Ba₂Au₄GaGe₃ (space group P4̄m2) / GGA-PBEsol / near-Fermi-level density of states (DOS, window half-width ≈ 0.4 eV): 0.471 states/eV per atom
CuSn4 (space group P4/nbm) / DFT-LDA / near-Fermi-level density of states (DOS, window half-width ≈ 0.2 eV): 0.401 states/eV per atom
W2P3 (space group C2/m), (001) surface, 7.6 Å film / GGA-PBEsol / γ_surf: 2.01 J/m2
Ti₄AuSbN₂ (space group P6̄m2), Sn on the Sb site, 1 in 4 / HSE / substitution energy E_sub: -0.20 eV
SrCu₂SiS₄ (space group I4̄2m), (100) slab, 6.1 Å film / HSE / mean distance to the closest neighbouring atom: 2.293 Å / slab thickness between the outermost nuclei: 5.670 Å / separation of the closest pair of atoms: 2.118 Å
Ta₅W₃ (space group R32) / WC (remark: doubtful: it includes the strain energy of another functional's geometry) / mixing enthalpy (reference states: W and Ta, both in space group Pm3̄n): 11.46 meV per atom
Mn₂RuSn (space group F4̄3m) / GGA-PBEsol (remark: doubtful) / formation energy per atom: 0.02 eV atom⁻¹
titanium monosilicide (space group Cmmm), (100) slab, 12.6 Å film / GGA-PBEsol / electron work function: 3.90 eV
Cu₄ZnHgSn₂Se₄Te₄ (space group Amm2) / r²SCAN / formation energy per atom: -0.30 eV atom⁻¹
Pt₉Pd₂Sb (space group P4/mmm), Ag on the Pd site, 1 in 8 / GGA-PBEsol / substitution energy E_sub: 0.14 eV
SrAl3Si (space group I4mm) / r²SCAN / near-Fermi-level density of states (DOS, window half-width ≈ 0.4 eV): 0.346 states/eV per atom
Mg₄NiO₅ (space group C2/m), (100) slab, 4.3 Å film / r²SCAN (remark: doubtful) / total magnetic moment per atom: 0.11 Bohr magnetons per atom
Ba2CuO3 (space group Immm), Ta substituting for Cu, 1 in 5 / r²SCAN / substitution energy E_sub: -3.91 eV
Hf3Ta2S2Se8 (space group P1), Br substituting for Se (site 1 of 8), 1 in 16 / rVV10 / near-Fermi-level density of states (DOS, window half-width ≈ 0.4 eV): 0.281 states/eV per atom
MoAl₂ (space group Cmcm), (001) slab, 7.3 Å film / r²SCAN / γ_surf: 2.38 J/m2
Sc5GeSe5 (space group P-1) / GGA-PBEsol (remark: doubtful: it relaxed to a cell whose proportions differ from the given one's by over 8%) / near-Fermi-level density of states (DOS, window half-width ≈ 0.4 eV): 0.239 states/eV per atom
Ti₃In₃Al₂ (space group P6̄2m), (101̄0) slab, 12.8 Å film / MS0 / electron work function: 3.90 eV
FrRbO₄ (space group C2/m), (010) slab, 6.4 Å film / GGA-PBEsol / γ_surf: 0.24 J/m2
pilsenite (Bi4Te3) (space group R-3m), (11-20) surface, 9.0 Å film / GGA-PBEsol (remark: doubtful: the gap is so narrow that the bands may be crossed or inverted) / calculated bandgap: 0.13 eV
L12 MnNi₃ (space group Pm3̄m), Sn on the Ni site, 1 in 24 / GAM (remark: doubtful: it includes the strain energy of another functional's geometry) / substitution energy E_sub: -0.77 eV
Ca₃RhIn₃Ge₂ (space group P6̄2m) / WC / near-Fermi-level density of states (DOS, window half-width ≈ 0.2 eV): 0.605 states/eV per atom
InB₄Sb₅ (space group Imm2), (100) slab, 5.6 Å film / GGA-PBEsol / near-Fermi-level density of states (DOS, window half-width ≈ 0.2 eV): 0.192 states/eV per atom
tetragonal cerium dicarbide (space group I4/mmm), (110) slab, 15.7 Å film / GGA-PBEsol (remark: doubtful: the average over energy may be far from the value at the Fermi level itself, and can even change the other way) / near-Fermi-level density of states (DOS, window half-width ≈ 0.2 eV): 1.669 states/eV per atom
CaPt4Au8 (space group C2/m), Ag substituting for Au (next to 6 Au and 4 Pt), 1 in 16 / GGA-PBEsol / substitution energy E_sub: 0.06 eV
LaCo₂Ga₅ (space group Immm), (010) slab, 10.2 Å film / r²SCAN / electron work function: 4.11 eV
Fe₅PtPd₄ (space group P4/mmm) / r²SCAN / total magnetic moment per atom: 1.76 Bohr magnetons per atom
ScAgZn₂ (space group Fm3̄m), (110) slab, 13.5 Å film / PET-OMat-S (machine-learned potential) / γ_surf: 1.09 J/m2
TiNb₅Al₂C₄ (space group P3m1) / vdW-DF-cx / near-Fermi-level density of states (DOS, window half-width ≈ 0.4 eV): 0.322 states/eV per atom
SrAgAl2Si (space group Imm2), (010) surface, 10.9 Å film / GGA-PBEsol / calculated bandgap: 0.00 eV
CaYPd₄Al₂ (space group P6̄m2), (112̄0) slab, 8.6 Å film / r2SCAN+D3(BJ) / γ_surf: 1.57 J/m2
RhAuIn₄ (space group P4/mmm), (101) slab, 11.1 Å film / BEEF-vdW / electron work function: 4.21 eV
LaMnAl3 (space group Pm-3m) / PET-OMat-S (machine-learned potential) / isotropic aggregate VP: 5.925 km s⁻¹ / shear sound speed (polycrystalline): 3.544 km s⁻¹ / θD^el: 431.4 K